{"compound": "PdSc16W15N48", "space_group": "P1", "method": "r2SCAN", "E_form [eV atom⁻¹]": -1.0}
{"compound": "InPd2Ho2", "space_group": "P4/mbm", "method": "r2SCAN", "E_form [eV atom⁻¹]": -1.0}
{"compound": "Ga3MgAs3Te", "space_group": "R3m", "method": "r2SCAN+rVV10", "E_form [eV atom⁻¹]": -0.5}
{"compound": "CuNiSb2", "space_group": "P-3m1", "method": "r2SCAN", "E_form [eV atom⁻¹]": -0.1}